First-principles data

formula & symmetry & system & functional & density of states within about 0.4 eV of the Fermi level [states/eV per atom] \\
\hline
Sr₂CaIr & Pnma & neutral point defect V_Ca, supercell size: 32 atoms & PBEsol & 0.508 \\